Calculated properties

- SiF(CH$_{3}$)$_{3}$* → SiF(CH$_{3}$)$_{2}$* + CH$_{3}$* on Ru(0001): r2SCAN+rVV10//rev-vdW-DF2 (remark: the same calculation in rev-vdW-DF2 missed its lab check) intrinsic activation energy of the surface step, from the adsorbed reactant 0.63 eV, energy of the activated complex relative to the reactant in the gas phase -0.03 eV